Formula & Symmetry & Theory & Reflectance at 589 nm [%] & Index of refraction at 589 nm & Extinction coefficient k at 589 nm & Index of refraction at 193 nm & Extinction coefficient k at 193 nm \\
\hline
Fe$_{2}$CoGa & F-43m, no. 216 & LAK & 55.31 & 2.709 & 3.239 & 1.641 & 1.748 \\